Crystal	Symmetry	Case	Functional	Remark	Result
Hf2Mo4CN5	C2	neutral C-on-N antisite (site 2 of 3), 36-atom cell	r²SCAN	-	density of electronic states g(E) within roughly 0.4 eV on either side of the Fermi level 0.337 states/eV per atom
Y₂PtAg	P4/mmm, no. 123	neutral Y_Pt center, supercell of 32 atoms	r²SCAN	-	density of electronic states g(E) within roughly 0.4 eV on either side of the Fermi level 0.655 states/eV per atom
r-TiAl₂	-	Ta_Ti center, substitution level 1/8	HSE06	-	density of electronic states g(E) within roughly 0.4 eV on either side of the Fermi level 0.345 states/eV per atom
Mg₁₅Y	P6̄m2, no. 187	In_Mg center (site 5 of 5), substitution level 1/30	rev-vdW-DF2	-	density of electronic states g(E) within roughly 0.4 eV on either side of the Fermi level 0.444 states/eV per atom
La₂Co₃Ir₃Rh₄	Imm2, no. 44	-	optPBE-vdW	-	density of electronic states g(E) within roughly 0.4 eV on either side of the Fermi level 1.446 states/eV per atom; spin polarization near EF -30.24 %; largest atomic spin magnetic moment 1.263 μ_B
Mg₄Zr₄ZnCd	Cmmm, no. 65	-	SG4	-	density of electronic states g(E) within roughly 0.4 eV on either side of the Fermi level 0.809 states/eV per atom; mixing energy relative to Mg₂Zr₂Zn and Mg₂Zr₂Cd in the I4/mmm structure 13.95 meV per atom
Mn2FePt2Ni7	Cmmm	neutral Ni vacancy (next to 2 Fe, 2 Mn and 8 Ni), 24-atom cell	PBEsol	-	density of electronic states g(E) within roughly 0.4 eV on either side of the Fermi level 0.973 states/eV per atom; spin polarization near EF -0.35 %; net spin magnetic moment per cell 28.09 μ_B; largest atomic spin magnetic moment 3.398 μ_B
W₃Si₅C₈	Pm, no. 6	B_C center (site 7 of 8), substitution level 1/16	HSE06	-	density of electronic states g(E) within roughly 0.4 eV on either side of the Fermi level 0.214 states/eV per atom
Hf₄Ti₃N₇	R3m, no. 160	O_N center (site 7 of 7), 14.3% O-doped	PBEsol	-	density of electronic states g(E) within roughly 0.4 eV on either side of the Fermi level 0.376 states/eV per atom
HfZr₆In	P6̄m2, no. 187	-	rSCAN	-	density of electronic states g(E) within roughly 0.4 eV on either side of the Fermi level 0.908 states/eV per atom
IrCo₂Ni₂Al₅	P4mm, no. 99	-	r²SCAN	-	density of electronic states g(E) within roughly 0.4 eV on either side of the Fermi level 0.325 states/eV per atom; spin polarization near EF 18.66 %; largest atomic spin magnetic moment 0.832 μ_B
NbSe₂ (niobium diselenide)	P6₃/mmc, no. 194	-	r2SCAN+rVV10	-	density of electronic states g(E) within roughly 0.4 eV on either side of the Fermi level 0.593 states/eV per atom
MnPt₆Zn₅	Cmmm, no. 65	-	r²SCAN	not the ground state	density of electronic states g(E) within roughly 0.4 eV on either side of the Fermi level 0.232 states/eV per atom; spin polarization near EF -2.00 %; largest atomic spin magnetic moment 4.130 μ_B
La₂Zn₃MnGe₄	P4̄m2, no. 115	-	r²SCAN	-	density of electronic states g(E) within roughly 0.4 eV on either side of the Fermi level 0.338 states/eV per atom; spin polarization near EF -41.27 %; largest atomic spin magnetic moment 3.923 μ_B
La6Pd12PtZn4	Im-3m	far pair	r²SCAN	-	density of electronic states g(E) within roughly 0.4 eV on either side of the Fermi level 0.384 states/eV per atom; pair interaction energy (negative = attractive) -0.004 eV
HfNb5C3N3	P3m1	-	HSE06	-	density of electronic states g(E) within roughly 0.4 eV on either side of the Fermi level 0.237 states/eV per atom